PET-OMat-S (machine-learned potential) predicts that Ni2Cu4Al9 intermetallic (space group P-3m1, No. 164) (at 5 GPa) has an average volume per atom of 13.9 A^3/atom.
DFT (r2SCAN) predicts that ScMn2B6 (space group Immm) has a net spin moment of 0.31 μB/atom.
RPA@r2SCAN predicts that RbBaP (rubidium barium phosphide) (space group F-43m, No. 216) has an E_f of -0.76 eV per atom.
MACE-MPA-0 (machine-learned potential) predicts that BaLi2GeSTeSe2 (space group Cm, No. 8) has a polycrystalline shear modulus in the Voigt-Reuss-Hill approximation of 14.55 GPa, an isotropic Young's modulus in the Voigt–Reuss–Hill (VRH) scheme of 37.24 GPa, a polycrystalline Poisson's ratio ν (Hill average) of 0.279, a longitudinal wave speed c_L in a polycrystal of 3.392 km s⁻¹, a polycrystalline transverse sound velocity of 1.877 km s⁻¹ and an elastic-constant Debye temperature T_D of 207.0 K.
DFT-PBEsol gives Al4InP4Sb (space group Imm2, No. 44) an E_f of -0.38 eV per atom.
DFT (r2SCAN) predicts that CoNiAlSi2 (space group Pm) has a density of states N(E) averaged over approximately E_F ± 0.4 eV of 0.213 states/eV per atom and a ΔE vs. P2/c order of 1.949 meV per atom.
PBEsol+SOC predicts that CaIn2 intermetallic (space group P6_3/mmc, No. 194) has a density of states N(E) averaged over approximately E_F ± 0.2 eV of 0.173 states/eV per atom.
PET-OMat-S (machine-learned potential) predicts that rocksaline WMgN2 (remark: without LO-TO splitting) has a highest optical phonon frequency at Γ of 763 cm-1.
DFT-PBEsol gives SnZnAgNaS4 (space group I-4, No. 82) (biaxially strained by +3% in the (100) plane) a calculated minimum direct band gap of 0.748 eV.
HSEsol predicts that MgVBr6 (magnesium vanadium bromide) (space group R-3, No. 148) (biaxially strained by -1.5% in the (0001) plane) has a net spin moment of 0.12 μB/atom.
B1WC gives Rb4KNaSb2 (rubidium potassium sodium antimonide) (space group P-6m2, No. 187) a calculated minimum direct band gap of 0.901 eV.
r2SCAN+SOC gives VTaMoIr intermetallic (space group F-43m, No. 216) a density of states N(E) averaged over approximately E_F ± 0.2 eV of 0.858 states/eV per atom.
WC predicts that TiNi2Si3 (titanium nickel silicide) (space group R3m, No. 160) (at 3 GPa) has a density of states N(E) averaged over approximately E_F ± 0.2 eV of 0.264 states/eV per atom.
DFT-PBEsol predicts that Cd2HgZn2Te5 (cadmium mercury zinc telluride) (space group R3m, No. 160) has a calculated minimum direct band gap of 0.245 eV.
DFT-PBEsol gives BaCaTiSe4 (barium calcium titanium selenide) (space group P2_1/m, No. 11) an E_f of -1.60 eV per atom.
OFR2 gives W2V2S5Te3 (space group Pm) (remark: doubtful: it includes the strain energy of another functional's geometry) an E_f of -0.66 eV per atom.
TM gives ZrTaSnS6 (space group Cm) (remark: doubtful: it includes the strain energy of another functional's geometry) an E_f of -1.07 eV per atom.
B1WC predicts that SrAsH (space group R3m, No. 160) (biaxially strained by +1.5% in the (0001) plane) has a calculated minimum direct band gap of 2.339 eV and a median energy of optical excitations of 5.347 eV.
DFT-PBEsol predicts that VAg3 intermetallic (space group I4/mmm, No. 139) (remark: not the ground state) has an average volume per atom of 16.3 A^3/atom.
TPSS predicts that Ta2Co3Al intermetallic (space group P4/mmm, No. 123) has a density of states N(E) averaged over approximately E_F ± 0.2 eV of 0.876 states/eV per atom.
WC gives NaLiZnS2 (sodium lithium zinc sulfide) (space group P3m1, No. 156) (biaxially strained by +1.5% in the (0001) plane) an electron effective mass of 0.20 m0.
DFT-PBEsol predicts that Pb3MgHg2Te6 (space group Cmmm) (at 4 GPa) has an average volume per atom of 28.1 A^3/atom.
hybrid DFT (HSE06) predicts that BiSc2SbO6 (space group R3, No. 146) has a calculated minimum direct band gap of 4.481 eV.
DFT-PBEsol predicts that V4Fe7RhSi4 (vanadium iron rhodium silicide) (space group P-43m, No. 215) has a net spin moment of 0.25 μB/atom.
DFT (LDA) gives AsS2 (space group P21) (remark: doubtful: it includes the strain energy of another functional's geometry) an E_f of -0.17 eV per atom.
r2SCAN+D3(BJ) predicts that ZrTiVTe6 (zirconium titanium vanadium telluride) (space group Cm, No. 8) (remark: not the ground state) has a net spin moment of 0.20 μB/atom.
hybrid DFT (HSE06) predicts that C15 TaV2 (space group Fd-3m) (remark: doubtful: it includes the strain energy of another functional's geometry) has an E_f of -0.17 eV per atom.
DFT (r2SCAN) predicts that Li4MnVP3O12 (space group P1) has a net spin moment of 0.33 μB/atom.
OFR2 gives Pt5SnSb (platinum tin antimonide) (space group P4/mmm, No. 123) (at 6 GPa) an average volume per atom of 16.9 A^3/atom.
DFT-PBEsol predicts that CdZnTe2 (cadmium zinc telluride) (space group P-4m2, No. 115) (+3% strain along [110], no Poisson relaxation) has an electron effective mass of 0.06 m0.
SevenNet-0+D3(BJ) (machine-learned potential) gives C10H15N3S8 (space group P1, No. 1) an average volume per atom of 11.2 A^3/atom.
DFT-PBEsol predicts that Ni3Fe (space group I4/mmm) has a calculated density of 9.088 g/cm^3, a mean NN distance of 2.464 Å, a lattice parameter a of 3.485 Å, a lattice parameter c of 6.979 Å and a mean distance d_avg of the 12 nearest atoms from the Fe site of 2.465 Å.